antipolar orthorhombic (Pbca) Hf0.5Zr0.5O2 with Ga on 6.25% of the cation sites, Sc on 6.25% of the cation sites and compensating vacancies on 3.12% of the O sites, stress-free, one quasi-random Hf14Zr14Ga2Sc2O62 cell by PBEsol (remark: not checked against measurements; a more distorted form of the stress-free polar phase is lower) → relative energy with respect to the ferroelectric Pca2_1 phase -8.6 meV per formula unit
dissociation of gaseous Nb(SH) into Nb and SH by r²SCAN-D4//ωB97X-D3(BJ) (remark: not checked against measurements) → bond cleavage energy at 0 K 3.55 eV
amorphous phase of In-Ga-Zn-O with 2:2:1 cation stoichiometry, O atom (bonded to 3 In and 1 Zn; 3.46 Å from the defect) at interstitial H (charge -1; as a hydroxyl; nearest metals Zn at 2.6 Å, In at 2.7 Å, In at 2.8 Å, In at 3.0 Å and Ga at 3.2 Å) by r²SCAN (remark: not checked against measurements; a learned potential made the glass; metals trap two of the electrons, and in HSE06 such forms are almost never as stable as charge +1; includes a lasting rearrangement of the glass; without the cell's charged background, about 0.2 eV higher per unit of positive charge; with the core hole its sign may differ) → O 1s XPS binding energy shift (initial-state approximation) referenced to the mean of all O sites in the defect-free film -0.13 eV, O 1s binding energy shift without final-state effects, relative to the same atom in the absence of the defect -0.29 eV
amorphous Si3N4 with 4.3 NH2 and 4.3 NH per nm², reaction [C7H5O2]* + MoO2Cl2 → Cl* + [C7H5O2]MoO2Cl at a full inhibitor layer of benzoic acid (bound by PhCOOH + NH2* → C7H5O2* + NH3; 4.3 per nm²), less one molecule per cell,, 1.16 nm² cell, gas at 10 Pa by transition-state theory on HSE06-D3(BJ)//r²SCAN+rVV10 (remark: not checked against measurements; from a constrained structure, not a true saddle; its edge-sharing tetrahedra may be unusually reactive; one patch of a glass that a learned potential made; the slab has a lower form; the true top may be higher; with estimated vibrations) → log10 of the site-normalised net rate (s⁻¹) at 250 °C, parallel reactions not considered -7.5, log10 of the site-normalised net rate (s⁻¹) at 400 °C, parallel reactions not considered -5.9, log10 of the site-normalised net rate (s⁻¹) at 550 °C, parallel reactions not considered -4.9